Computed values

At the HSEsol level, neutral interstitial Au in monoclinic ZrAuGe₂ (C2/m, monoclinic) (32 atoms per supercell) shows a density of states within about 0.4 eV of the Fermi level of 0.320 states/eV per atom.

At the DFT-HSE06 level, a neutral Ga-on-As antisite (site 4 of 4) in Ga3B5N4As4 (Cm) (32-atom cell) shows a density of states within about 0.4 eV of the Fermi level of 0.037 states/eV per atom.

According to DFT-PBEsol, a Ga atom occupying an Au lattice site (site 2 of 3) in orthorhombic Au₅Cu₆Zn (Immm, orthorhombic) (substitution level 1/15) has a density of states within about 0.4 eV of the Fermi level of 0.297 states/eV per atom.

According to DFT-r2SCAN, a Bi atom occupying a Pd lattice site in B2 PdAl (substitution level 1/16) has a density of states within about 0.4 eV of the Fermi level of 0.275 states/eV per atom.

According to DFT-r2SCAN, an Y atom occupying a Ta lattice site in rock-salt TaC (substitution level 1/16) has a density of states within about 0.4 eV of the Fermi level of 0.310 states/eV per atom.

According to MS2, trigonal Ti₈Al₂C₃N₃ (P3m1, trigonal) has a density of states within about 0.4 eV of the Fermi level of 0.409 states/eV per atom.

According to DFT-PBEsol, cubic Ca₃Ni₄In₄ (I-43m, cubic) has a density of states within about 0.4 eV of the Fermi level of 0.625 states/eV per atom, a shear modulus (Hill average) of 26.17 GPa, a Young's modulus (Hill average) of 70.36 GPa, an elastic constant C11 of 96.72 GPa, an elastic constant C12 of 64.45 GPa and an elastic constant C44 of 36.20 GPa.

At the mBEEF level, monoclinic CoNi₃ (C2/m, monoclinic) shows a density of states within about 0.4 eV of the Fermi level of 0.955 states/eV per atom, a spin polarisation near the Fermi level of -70.52 % and a largest spin moment on one atom of 1.854 μB. Experimentally, CoNi3 (Fm-3m) has an ordered moment of 1.9 μB (for Co, neutron diffraction).

At the r²SCAN+SOC level, orthorhombic PtPdAg₁₄ (Amm2, orthorhombic) shows a density of states within about 0.4 eV of the Fermi level of 0.301 states/eV per atom.

According to r²SCAN+SOC, orthorhombic TiWPt₂Al₄ (Pmm2, orthorhombic) has a density of states within about 0.4 eV of the Fermi level of 0.498 states/eV per atom.

According to r²SCAN+SOC, a neutral Mo-on-Hf antisite in HfTiMoSi6 (P2) (36-atom cell) has a density of states within about 0.4 eV of the Fermi level of 0.282 states/eV per atom.

According to DFT-PBEsol, a neutral In-on-Hf antisite defect (site 4 of 5) in tetragonal MgHf₁₂In₃ (P4/mmm, tetragonal) (32 atoms per supercell) has a density of states within about 0.4 eV of the Fermi level of 0.826 states/eV per atom.

At the DFT-PBEsol level, an Ag atom occupying a Zn lattice site in tetragonal ZnIn₂Se₄ (I4₁/amd, tetragonal) (substitution level 1/4) shows a density of states within about 0.4 eV of the Fermi level of 0.388 states/eV per atom.

At the MN15-L level, an Au atom occupying a Ta lattice site in cubic TaCr₂ (Fd-3m, cubic) (substitution level 1/8) shows a density of states within about 0.4 eV of the Fermi level of 0.817 states/eV per atom.

According to rev-vdW-DF2, Zr2V3Mn (R-3m) has a density of states within about 0.4 eV of the Fermi level of 1.136 states/eV per atom.

At the DFT-PBEsol level, rhombohedral Pd₃Cu₄ (R-3, rhombohedral) (remark: doubtful: the average over energy may be far from the value at the Fermi level itself, and can even change the other way) shows a density of states within about 0.4 eV of the Fermi level of 0.640 states/eV per atom.

At the rev-vdW-DF2 level, orthorhombic ZrTaNb₄W₂S₁₆ (Amm2, orthorhombic) shows a density of states within about 0.4 eV of the Fermi level of 0.540 states/eV per atom and an energy of mixing from TaNb2WS8 and ZrNb2WS8 in the Pmm2 structure of 1.630 meV/atom.

At the r²SCAN+rVV10 level, a Ga atom occupying a Rh lattice site in rhombohedral Rh₃Se₈ (R-3, rhombohedral) (substitution level 1/9) shows a density of states within about 0.4 eV of the Fermi level of 0.352 states/eV per atom.

At the rev-vdW-DF2 level, a Mo atom occupying a Mn lattice site (next to 4 Co and 4 Mn) in inverse Heusler Mn₂CoGa (substitution level 1/16) (remark: doubtful) shows a density of states within about 0.4 eV of the Fermi level of 0.574 states/eV per atom, a spin polarisation near the Fermi level of 54.77 %, a net spin moment of the cell of 15.19 μB and a largest spin moment on one atom of 2.600 μB.

At the DFT-PBEsol level, a Ni atom occupying a Co lattice site in tetragonal Mo₂IrCo (P4/mmm, tetragonal) (substitution level 1/8) shows a density of states within about 0.4 eV of the Fermi level of 0.784 states/eV per atom.

At the r²SCAN+SOC level, a Mo atom occupying a Ta lattice site in orthorhombic TaFeAs (Pnma, orthorhombic) (substitution level 1/8) shows a density of states within about 0.4 eV of the Fermi level of 0.527 states/eV per atom.

At the DFT-PBEsol level, a neutral Sc-on-Ir antisite defect in hexagonal Sc₃Ir₂In₃ (P-62m, hexagonal) (24 atoms per supercell) shows a density of states within about 0.4 eV of the Fermi level of 0.606 states/eV per atom.

According to r²SCAN+SOC, a Mo atom occupying a Ti lattice site (site 1 of 2) in monoclinic Ti₃C₂O (C2/m, monoclinic) (substitution level 1/18) has a density of states within about 0.4 eV of the Fermi level of 0.322 states/eV per atom.

According to SG4, a neutral Ir vacancy (site 1 of 3) in Sr2MgIr4Ge3 (P-4m2) (30-atom cell) has a density of states within about 0.4 eV of the Fermi level of 0.441 states/eV per atom.